First-principles data

According to r2SCAN meta-GGA, Bi substituting for Zr (site 1 of 2) in a sheet of Zr2N2ClBr (1 in 8) (remark: doubtful) has a total spin magnetic moment of the cell of 1 Bohr magnetons.
According to DFT (PBEsol), monoclinic Al5Ni(001) surface (P2/m) (6.5 Å film) has a surface energy of 1.0 J/m2.
At the HSE06 hybrid DFT level, rhombohedral Cd4SSeTe2(11-20) surface (R3m) (6.6 Å film) shows an IP of 6.0 eV.
At the r2SCAN meta-GGA level, neutral C_i in cubic Ga4Mn (Im-3m) (30-atom cell, Ga-rich) (remark: doubtful: it includes the strain energy of another functional's geometry) shows a defect formation enthalpy ΔHf of 3.0 eV.